Simulation summary

| formula | space group | functional | remark | B0 [GPa] |
|---|---|---|---|---|
| Na₂ThAu₂Te₄ | C2/m | DFT (PBEsol) | - | 21 |
| Sn₅Si₂C | P3m1 | hybrid DFT (HSE06) | - | 61 |
| NiSiGe | Pmn2₁ | PET-OMat-S (machine-learned potential) | - | 117 |
| Sr₃Ti₂GeO₉ | P3̄m1 | MACE-MPA-0 (machine-learned potential) | - | 169 |
| Ge6S5Se | P-3m1 | DFT (PBEsol) | - | 71 |
| CaY₂Ru | P4/mmm | PET-OMat-S (machine-learned potential) | - | 42 |
| RbK₂H₃ | Immm | PET-MAD-S 1.6 (machine-learned potential) | - | 12 |
| SrCaAu₂P₂ | P3̄m1 | DFT (PBEsol) | - | 76 |
| Sc₃InAl₂N₆ | Pmmm | DFT (PBEsol) | - | 214 |
| Ni2PtB3 | C2/m | DFT (PBEsol) | - | 214 |
| NbVC | P4/nmm | PET-MAD-S 1.6 (machine-learned potential) | - | 241 |
| YZnAsO | R3̄m | MACE-MPA-0 (machine-learned potential) | - | 88 |
| W₂Mo₂Te₅SSe₂ | Pm | rVV10 | doubtful: it relaxed to a cell whose proportions differ from the given one's by over 8% | 44 |
| In3GaN2As2 | Cmm2 | DFT (PBEsol) | - | 88 |
| TaTi₃C₂ | Pm | DFT (PBEsol) | - | 173 |
| In3Al2PAs4 | R3m | PET-MAD-S 1.6 (machine-learned potential) | - | 63 |
| Ca₃ZnAl₃Cd₂ | P6̄2m | DFT (PBEsol) | - | 51 |
| VMoSi₄ | C2/m | DFT (PBEsol) | - | 202 |
| Rb₂LaYO₄ | P2/m | SevenNet-0 (machine-learned potential) | - | 70 |
| Ra₂LaMoO₆ | Fm3̄m | PET-MAD-S 1.6 (machine-learned potential) | - | 107 |
| TiZrGe2As2 | P4mm | hybrid DFT (HSE06) | - | 123 |
| RuAu₃ | Cmmm | PET-MAD-S 1.6 (machine-learned potential) | - | 171 |
| Zr₅Ru | Cmmm | PET-OMat-S (machine-learned potential) | - | 98 |
| NaGaSe₂ | P3̄m1 | PET-OMat-S (machine-learned potential) | - | 43 |
| Cs₂Rb₂OI₂ | I4/mmm | DFT (PBEsol) | - | 12 |
| Ta₂HfB₆ | P6/mmm | SevenNet-0 (machine-learned potential) | - | 305 |
| LiHfPtIn | F-43m | hybrid DFT (HSE06) | - | 140 |
| BaSr₃Pd | Pm3̄m | DFT (r2SCAN) | - | 19 |
| K2HgSe | Fm-3m | vdW-DF | - | 26 |
| BaIr2Pd | R3m | MACE-MPA-0 (machine-learned potential) | - | 76 |
| Zr₄SiC₂P | P6̄m2 | PET-OMAD-S (machine-learned potential) | - | 158 |
| In₂BiS | R3̄m | PET-OMat-S (machine-learned potential) | - | 44 |